First-principles data

Mo₃Si (Pm3̄n, No. 223), bromine at an interstitial site (Brᵢ), preferred site, Br with 1 Si and 3 Mo as neighbors, host Si displaced from regular lattice positions | r²SCAN | closest Br-Si contact 2.14 Å | closest Br-Mo contact 2.33 Å | d(Br–V_Si) with the vacancy at the nearest ideal Si site 1.40 Å